Calculated properties

Within PBEsol, a substitutional Cr impurity at the Ge site (CrGe) in Ge2As2Te5 (space group P-3m1) (1 out of 8) (remark: doubtful: the run may have ended in a false, metastable or unconverged electronic or spin state) is found to have a theoretical maximum bandgap in the neighbourhood of the Fermi energy of 0.385 eV and a theoretical gap between the highest occupied and lowest unoccupied levels of 0.000 eV.